First-principles data

Formula  System  Functional  Remark  Calculated band gap at Γ of the host cell before the molecule is added [eV]
amorphous LaAlO3  reaction La-O + HBr → La-Br + H-O of one molecule with one La-O bond, at one 2.45 Å bond picked for a low transition state, with the attacked La bonded to 7 O, and the leaving O to 1 Al and 2 La at angles of 96° and 122° to the bond  PBE0-D3(BJ) on r²SCAN+rVV10 geometries  a learned potential made the glass  6.00